Calculated properties

low-cristobalite SiO₂(101) (single-silanol coverage: 4.9 nm⁻²), band of the bend of CH bonded to two C and Ru (mixed with the Si-O stretch of OH bonded to Ru and Si; the 5th highest in wavenumber of 5 such; 6 modes per cell) at the reacting site after the step O-H* + RuCp2 → O-Ru(C5H5)* + CpH, 1.6 nm² cell by r2SCAN+rVV10 (remark: not checked against measurements; the product may have lower forms) => IR intensity per cell with the field normal to the surface 29 km/mol
β-Si3N4(0001) with 6.0 NH2 and 6.0 NH per nm², band of the bend of NH bonded to two Si (the lower in wavenumber of 2 such; one mode per cell) at the reacting site after the step N-H* + SiHCl3 → N-SiHCl2* + HCl, 1.5 nm² cell by r2SCAN+rVV10 (remark: not checked against measurements; the product may have lower forms) => IR intensity per cell with the field normal to the surface 2.5 km/mol
HfO₂(001) (monoclinic, hydroxylated, 7.6 bridging OH/nm²), band of the bend of OH bonded to two Hf and Mo (mixed with the bend of OH bonded to two Hf; the higher in wavenumber of 2 such; one mode per cell) at the reacting site after the step O-H* + MoO2Cl2 → O-MoO2Cl* + HCl, 1.1 nm² cell by PBEsol (remark: not checked against measurements; the product may have lower forms) => IR intensity per cell with the field normal to the surface 51 km/mol
clean, 2×1-reconstructed (001) face of silicon, band of the symmetric stretch of H bonded to Ge and Si (one mode per cell) at the reacting site after the step Ge2H6(g) → Ge2H5* + H* (at the two atoms of one dimer (bare Si and bare Ge)), 2.4 nm² cell by rev-vdW-DF2 (remark: not checked against measurements; the product may have lower forms) => IR intensity per cell with the field normal to the surface 2.7 km/mol